{"formula": "AlCa2O3Cl", "sg": "P4/nmm, #129", "xc": "r²SCAN+rVV10", "electron effective mass for density of states calculations [m0]": 0.88, "N_c at 300 K [cm^-3]": 2.1e+19, "energy offset of the second conduction band from the first [eV]": 0.36, "effective mass of a hole (m*_h) [m0]": 1.3, "density-of-states mass m_d* for holes [m0]": 3.0, "effective DOS N_v (T = 300 K) [cm^-3]": 1.3e+20}
{"formula": "C14H18O4", "sg": "P21, #4", "xc": "r²SCAN+rVV10", "electron effective mass for density of states calculations [m0]": 4.1, "N_c at 300 K [cm^-3]": 2.1e+20, "energy offset of the second conduction band from the first [eV]": 0.06, "effective mass of a hole (m*_h) [m0]": 7.4, "density-of-states mass m_d* for holes [m0]": 5.8, "effective DOS N_v (T = 300 K) [cm^-3]": 3.5e+20}
{"formula": "ScAs3S6", "sg": "P21/m, #11", "xc": "r²SCAN+rVV10", "electron effective mass for density of states calculations [m0]": 1.0, "N_c at 300 K [cm^-3]": 2.6e+19, "energy offset of the second conduction band from the first [eV]": 0.05, "effective mass of a hole (m*_h) [m0]": 1.3, "density-of-states mass m_d* for holes [m0]": 1.9, "effective DOS N_v (T = 300 K) [cm^-3]": 6.6e+19}
{"formula": "C12H32CuF2N4O4", "sg": "P-1, #2", "xc": "r²SCAN+rVV10", "electron effective mass for density of states calculations [m0]": 13, "N_c at 300 K [cm^-3]": 1.1e+21, "energy distance to the next-lowest conduction band with the same spin orientation [eV]": 2.50, "separation between the spin-up and spin-down conduction band minima [eV]": 2.49, "effective mass of a hole (m*_h) [m0]": 36, "density-of-states mass m_d* for holes [m0]": 9.7}
{"formula": "C10H10CrO5S", "sg": "P-1, #2", "xc": "r²SCAN+rVV10", "electron effective mass for density of states calculations [m0]": 12, "N_c at 300 K [cm^-3]": 1e+21, "energy offset of the second conduction band from the first [eV]": 0.05, "density-of-states mass m_d* for holes [m0]": 18, "effective DOS N_v (T = 300 K) [cm^-3]": 2e+21, "splitting of the top two valence bands [eV]": 0.08}
{"formula": "YTl3Sb2S6", "sg": "C2/m, #12", "xc": "r²SCAN+rVV10", "electron effective mass for density of states calculations [m0]": 0.28, "N_c at 300 K [cm^-3]": 3.7e+18, "energy offset of the second conduction band from the first [eV]": 0.98, "effective mass of a hole (m*_h) [m0]": 0.82, "density-of-states mass m_d* for holes [m0]": 2.2, "effective DOS N_v (T = 300 K) [cm^-3]": 8.4e+19}
{"formula": "NpAcRb2O6", "sg": "Fm-3m, #225", "xc": "r²SCAN", "electron effective mass for density of states calculations [m0]": 47, "N_c at 300 K [cm^-3]": 8.2e+21, "energy offset of the second conduction band from the first [eV]": 0.84, "effective mass of a hole (m*_h) [m0]": 1.3, "density-of-states mass m_d* for holes [m0]": 3.1, "effective DOS N_v (T = 300 K) [cm^-3]": 1.4e+20}
{"formula": "AlHgBr4", "sg": "P-1, #2", "xc": "r²SCAN+rVV10", "electron effective mass for density of states calculations [m0]": 1.2, "N_c at 300 K [cm^-3]": 3.5e+19, "energy offset of the second conduction band from the first [eV]": 2.26, "effective mass of a hole (m*_h) [m0]": 3.0, "density-of-states mass m_d* for holes [m0]": 7.1, "effective DOS N_v (T = 300 K) [cm^-3]": 4.7e+20}
{"formula": "GeO2 (germanium dioxide)", "sg": "C2, #5", "xc": "r²SCAN", "electron effective mass for density of states calculations [m0]": 0.48, "N_c at 300 K [cm^-3]": 8.3e+18, "energy offset of the second conduction band from the first [eV]": 2.54, "effective mass of a hole (m*_h) [m0]": 6.7, "density-of-states mass m_d* for holes [m0]": 15, "effective DOS N_v (T = 300 K) [cm^-3]": 1.5e+21}
{"formula": "C5H8BF3N2", "sg": "P21/m, #11", "xc": "r²SCAN+rVV10", "electron effective mass for density of states calculations [m0]": 3.0, "N_c at 300 K [cm^-3]": 1.3e+20, "energy offset of the second conduction band from the first [eV]": 0.53, "effective mass of a hole (m*_h) [m0]": 3.1, "density-of-states mass m_d* for holes [m0]": 7.4, "effective DOS N_v (T = 300 K) [cm^-3]": 5.1e+20}
{"formula": "RaWF6", "sg": "C2/m", "xc": "r²SCAN+U", "electron effective mass for density of states calculations [m0]": 19, "N_c at 300 K [cm^-3]": 2.1e+21, "energy distance to the next-lowest conduction band with the same spin orientation [eV]": 2.03, "separation between the spin-up and spin-down conduction band minima [eV]": 1.00, "effective mass of a hole (m*_h) [m0]": 31, "density-of-states mass m_d* for holes [m0]": 23}
{"formula": "WP4O12", "sg": "C2/c", "xc": "r²SCAN+U", "electron effective mass for density of states calculations [m0]": 13, "N_c at 300 K [cm^-3]": 1.1e+21, "energy distance to the next-lowest conduction band with the same spin orientation [eV]": 0.98, "effective mass of a hole (m*_h) [m0]": 27, "density-of-states mass m_d* for holes [m0]": 22, "effective DOS N_v (T = 300 K) [cm^-3]": 2.6e+21}
{"formula": "MnPb2BaBr8", "sg": "P2/m, #10", "xc": "r²SCAN+U+rVV10", "electron effective mass for density of states calculations [m0]": 1.9, "N_c at 300 K [cm^-3]": 6.4e+19, "energy distance to the next-lowest conduction band with the same spin orientation [eV]": 0.08, "effective mass of a hole (m*_h) [m0]": 1.2, "density-of-states mass m_d* for holes [m0]": 1.5, "effective DOS N_v (T = 300 K) [cm^-3]": 4.6e+19}
{"formula": "CoSn(SO4)2", "sg": "P-1", "xc": "r²SCAN+U", "electron effective mass for density of states calculations [m0]": 33, "N_c at 300 K [cm^-3]": 4.8e+21, "energy distance to the next-lowest conduction band with the same spin orientation [eV]": 0.72, "effective mass of a hole (m*_h) [m0]": 3.3, "density-of-states mass m_d* for holes [m0]": 4.2, "effective DOS N_v (T = 300 K) [cm^-3]": 2.2e+20}
{"formula": "C4H14N12O2", "sg": "P21/c, #14", "xc": "r²SCAN+rVV10", "electron effective mass for density of states calculations [m0]": 6.0, "N_c at 300 K [cm^-3]": 3.7e+20, "energy offset of the second conduction band from the first [eV]": 0.00, "effective mass of a hole (m*_h) [m0]": 7.5, "density-of-states mass m_d* for holes [m0]": 9.6, "effective DOS N_v (T = 300 K) [cm^-3]": 7.5e+20}
{"formula": "TlNaFr2F6", "sg": "Fm-3m, #225", "xc": "r²SCAN", "electron effective mass for density of states calculations [m0]": 0.69, "N_c at 300 K [cm^-3]": 1.4e+19, "energy offset of the second conduction band from the first [eV]": 4.57, "effective mass of a hole (m*_h) [m0]": 15, "density-of-states mass m_d* for holes [m0]": 30, "effective DOS N_v (T = 300 K) [cm^-3]": 4.1e+21}
{"formula": "C11H15ClN4O2", "sg": "P-1, #2", "xc": "r²SCAN+rVV10", "electron effective mass for density of states calculations [m0]": 5.7, "N_c at 300 K [cm^-3]": 3.4e+20, "energy offset of the second conduction band from the first [eV]": 0.15, "effective mass of a hole (m*_h) [m0]": 5.4, "density-of-states mass m_d* for holes [m0]": 4.8, "effective DOS N_v (T = 300 K) [cm^-3]": 2.6e+20}
{"formula": "ferroelectric RbH2AsO4", "xc": "r²SCAN", "electron effective mass for density of states calculations [m0]": 0.53, "N_c at 300 K [cm^-3]": 9.6e+18, "energy offset of the second conduction band from the first [eV]": 2.27, "effective mass of a hole (m*_h) [m0]": 20, "density-of-states mass m_d* for holes [m0]": 14, "effective DOS N_v (T = 300 K) [cm^-3]": 1.3e+21}
{"formula": "ZnK2Si2O6", "sg": "C2221, #20", "xc": "r²SCAN", "electron effective mass for density of states calculations [m0]": 0.46, "N_c at 300 K [cm^-3]": 7.9e+18, "energy offset of the second conduction band from the first [eV]": 1.38, "effective mass of a hole (m*_h) [m0]": 6.3, "density-of-states mass m_d* for holes [m0]": 6.5, "effective DOS N_v (T = 300 K) [cm^-3]": 4.2e+20}
{"formula": "CaZn2N2", "sg": "P-3m1", "xc": "r²SCAN", "electron effective mass for density of states calculations [m0]": 0.16, "N_c at 300 K [cm^-3]": 1.6e+18, "energy offset of the second conduction band from the first [eV]": 2.47, "effective mass of a hole (m*_h) [m0]": 0.73, "density-of-states mass m_d* for holes [m0]": 1.4, "effective DOS N_v (T = 300 K) [cm^-3]": 4e+19}
{"formula": "InMn2Rb2Cl7", "sg": "I4/mmm, #139", "xc": "r²SCAN+U+rVV10", "electron effective mass for density of states calculations [m0]": 1.1, "N_c at 300 K [cm^-3]": 3e+19, "energy distance to the next-lowest conduction band with the same spin orientation [eV]": 0.08, "effective mass of a hole (m*_h) [m0]": 2.3, "density-of-states mass m_d* for holes [m0]": 4.7, "effective DOS N_v (T = 300 K) [cm^-3]": 2.6e+20}
{"formula": "Mg3AcP3", "sg": "R-3, #148", "xc": "r²SCAN+rVV10", "electron effective mass for density of states calculations [m0]": 2.4, "N_c at 300 K [cm^-3]": 9.1e+19, "energy offset of the second conduction band from the first [eV]": 0.45, "effective mass of a hole (m*_h) [m0]": 0.72, "density-of-states mass m_d* for holes [m0]": 0.86, "effective DOS N_v (T = 300 K) [cm^-3]": 2e+19}
{"formula": "SmFrO2", "sg": "R-3m, #166", "xc": "r²SCAN", "electron effective mass for density of states calculations [m0]": 1.1, "N_c at 300 K [cm^-3]": 2.9e+19, "energy offset of the second conduction band from the first [eV]": 2.57, "effective mass of a hole (m*_h) [m0]": 1.6, "density-of-states mass m_d* for holes [m0]": 1.8, "effective DOS N_v (T = 300 K) [cm^-3]": 6.2e+19}
{"formula": "Al2PmNdO6", "sg": "Imm2, #44", "xc": "r²SCAN", "electron effective mass for density of states calculations [m0]": 0.58, "N_c at 300 K [cm^-3]": 1.1e+19, "energy offset of the second conduction band from the first [eV]": 0.98, "effective mass of a hole (m*_h) [m0]": 1.8, "density-of-states mass m_d* for holes [m0]": 3.9, "effective DOS N_v (T = 300 K) [cm^-3]": 2e+20}